Calculated properties

the gas-phase reaction [Ag(iPr-amd)]2 → 2 Ag(iPr-amd), iPr-amd: N,N'-diisopropylacetamidinato / a collision-limit estimate on r2SCAN-D4//PBE0-D3(BJ) (remark: not checked against measurements) / upper bound on log10(k∞/s⁻¹) at 200 °C -14.9 / upper bound on log10(k∞/s⁻¹) at 300 °C -8.5 / upper bound on log10(k∞/s⁻¹) at 400 °C -4.0
gas-phase reaction [GaI3]2 → 2 GaI3 / a collision-limit estimate on ωB97M-V//PBE0-D3(BJ) (remark: not checked against measurements; at the collision or kT/h limit) / upper bound on log10(k∞/s⁻¹) at 400 °C 13.1
the gas-phase reaction BaEt2 → BaEt + Et / a collision-limit estimate on PBE0-D3(BJ) (remark: not checked against measurements) / upper bound on log10(k∞/s⁻¹) at 200 °C 0.1 / upper bound on log10(k∞/s⁻¹) at 300 °C 3.4 / upper bound on log10(k∞/s⁻¹) at 400 °C 5.8
gas-phase reaction Cu(hfac)(N2) → Cu(hfac) + N2, hfac: hexafluoroacetylacetonato / a collision-limit estimate on CCSD(T)//PBE0-D3(BJ) (remark: not checked against measurements) / upper bound on log10(k∞/s⁻¹) at 200 °C 8.3 / upper bound on log10(k∞/s⁻¹) at 300 °C 9.8 / upper bound on log10(k∞/s⁻¹) at 400 °C 10.9